r²SCAN gives Al$_7$P$_3$As$_2$Sb$_2$ [R3m] (-1.5% biaxial strain parallel to (0001)) an energy relative to the unstrained cell of 5.520 meV/atom and a mean in-plane stress, positive in tension of -2.561 GPa.
PBE+D3(BJ) gives TaWMo2Se8 [P-6m2] (-1.6% biaxial strain in the (0001) plane) a density of states within about 0.4 eV of the Fermi level of 0.216 states/eV per atom, an energy relative to the unstrained cell of 7.507 meV/atom and a mean in-plane stress, positive in tension of -3.695 GPa.
LDA predicts that stannite ZnCu$_2$SiS$_4$ has a density of 4.239 g/cm³, a mean distance to the nearest neighbour of 2.190 Å, a lattice constant a of 5.149 Å, a lattice constant c of 10.31 Å and a mean distance from the S site to its 4 nearest neighbours of 2.232 Å. As measured, ZnCu2SiS4 (wurtz-stannite, Pmn21) has a density of 3.968 g/cm³ (300 K, X-ray).
r²SCAN predicts that 4H-SiC [P63mc] (at 6 GPa) has a calculated smallest direct gap of 3.828 eV. Experiment gives SiC (3C, F-43m) at ambient pressure a smallest direct gap of 5.8 eV (X5v-X1c critical point transition, assigned with band calculation, reflectivity).
AM05 predicts that SnZn$_2$SiO$_6$ [R3] has a calculated smallest direct gap of 2.597 eV.
GGA-PBE predicts that ordered TlCl$_{0.5}$Br$_{0.5}$ [P4/mmm] has a hole mass (harmonic mean over directions) of 0.438 m_e.
GGA-PBE gives TaTi3Si4 [Pm] a mean distance from the Ta site to its 7 nearest neighbours of 2.653 Å.
SCAN predicts that Ti$_3$NbSi$_8$ [Pmm2] has a calculated band gap of 0.00 eV.
GGA-PBEsol gives alpha-quartz SiO$_2$ [P3$_2$21] a bulk modulus of 33 GPa. In the lab, SiO2 (P3221) shows a bulk modulus of 38 GPa (quartz, 300 K).
PBE+D3(BJ) predicts that Sn$_2$SSe$_2$Te [P3m1] has a density of states within about 0.2 eV of the Fermi level of 0.221 states/eV per atom.
GGA-PBE predicts that AlCuTi$_2$ [P4/mmm] ([001]–[110] shear strain: +5.4%) has a calculated band gap of 0.00 eV.
r²SCAN+D3(BJ) predicts that PbBa$_2$O$_4$ [Pbam] (lattice fixed to that of Sr$_2$PbO$_4$) has a calculated smallest direct gap of 2.343 eV.
BLYP predicts that TiZrCa$_2$O$_6$ [I4/m] has a lowest optical phonon at the zone centre (negative if imaginary) of -146.5 cm⁻¹.
GFN1-xTB (tight binding) predicts that Ga$_6$InAlP$_2$As$_6$ [Cm] ([100]–[010] shear strain: +1.5%) has an energy relative to the unstrained cell of 0.459 meV/atom and a shear stress of 0.445 GPa.
GGA-PBE predicts that WTiO$_5$ [I4mm] has a density of 4.176 g/cm³, a mean distance to the nearest neighbour of 1.856 Å, a lattice constant a of 5.169 Å, a lattice constant c of 9.279 Å and a mean distance from the Ti site to its 5 nearest neighbours of 1.901 Å.
RPBE gives Li2TaSbO6 [R3] (+2.4% biaxial strain in the (11-20) plane) (remark: doubtful) a mean electron mass of 0.65 m_e.